{"formula": "AlTeI", "sg": "Pnma, No. 62", "case": "beryllium incorporated on the aluminum sublattice (BeAl)", "xc": "r2SCAN+rVV10", "width of the acceptor-related luminescence band at room temperature [eV]": 0.37}
{"formula": "Al5As3SeS2", "sg": "Pmc2_1, No. 26", "case": "germanium incorporated on the arsenic sublattice (GeAs)", "xc": "the study of a defect (r2SCAN+rVV10, along one configuration coordinate)", "width of the acceptor-related luminescence band at room temperature [eV]": 0.36, "Huang–Rhys parameter S of the defect center": 9.6}
{"formula": "Cs2Mg2CdS4", "sg": "Ibam, No. 72", "case": "silver incorporated on the cadmium sublattice (AgCd)", "xc": "the study of a defect (r2SCAN+rVV10, along one configuration coordinate)", "width of the acceptor-related luminescence band at room temperature [eV]": 0.41, "Huang–Rhys parameter S of the defect center": 17.6}
{"formula": "RbZn3GaS5", "sg": "C2/c, No. 15", "case": "phosphorus incorporated on the sulfur sublattice (PS)", "xc": "DFT (r2SCAN)", "width of the acceptor-related luminescence band at room temperature [eV]": 0.36}
{"formula": "ilmenite cadmium titanate", "case": "nitrogen incorporated on the oxygen sublattice (NO)", "xc": "the study of a defect (r2SCAN+rVV10, along one configuration coordinate)", "width of the acceptor-related luminescence band at room temperature [eV]": 0.63, "Huang–Rhys parameter S of the defect center": 16.8}
{"formula": "Mg9W12(OH)2S24Br16", "sg": "P3, No. 143", "case": "phosphorus incorporated on the sulfur sublattice (PS)", "xc": "r2SCAN+rVV10", "width of the acceptor-related luminescence band at room temperature [eV]": 0.13}
{"formula": "BiW2S4Cl3", "sg": "P312, No. 149", "case": "phosphorus incorporated on the sulfur sublattice (PS)", "xc": "the study of a defect (r2SCAN+rVV10, along one configuration coordinate)", "width of the acceptor-related luminescence band at room temperature [eV]": 0.16}
{"formula": "KNi2GaO6", "sg": "P-31m, No. 162", "case": "cobalt incorporated on the nickel sublattice (CoNi)", "xc": "the study of a defect (r2SCAN, along one configuration coordinate)", "width of the acceptor-related luminescence band at room temperature [eV]": 0.09}
{"formula": "Li2Ba3Cu2MgGe2SiS12", "sg": "P1, No. 1", "case": "phosphorus incorporated on the sulfur sublattice (PS)", "xc": "DFT (r2SCAN)", "width of the acceptor-related luminescence band at room temperature [eV]": 0.33}
{"formula": "HfS2 (hafnium disulfide)", "sg": "P-3m1, No. 164", "case": "phosphorus incorporated on the sulfur sublattice (PS)", "xc": "the study of a defect (r2SCAN+rVV10, along one configuration coordinate)", "width of the acceptor-related luminescence band at room temperature [eV]": 0.39, "Huang–Rhys parameter S of the defect center": 19.3}